First-principles data

Q: What does r2SCAN on HSE06 geometries give for the gallium-phosphorus pair (GaSi–PSi) in quartz (silicon dioxide) (P3$_{2}$21) (charge -1, spin 1/2, about C1 symmetry, nucleus: O with 2 Si at 1.62 Å, 4.13 Å from the atom with the most spin) (remark: this charge is never the stable one)?
A: The ¹⁷O NQCC is -4.72 MHz and the spin density integrated over the atom's Voronoi cell is 0.011 electrons.

Q: What does r2SCAN on HSE06 geometries give for a chromium dopant on a hafnium site (CrHf) in baddeleyite-type hafnium dioxide (charge +1, spin 1/2, about C1 symmetry, nucleus: O with 1 Cr at 1.83 Å and 2 Hf at 2.10 to 2.12 Å, 1.83 Å from the atom with the most spin)?
A: The ¹⁷O NQCC is -3.68 MHz and the spin density integrated over the atom's Voronoi cell is -0.013 electrons.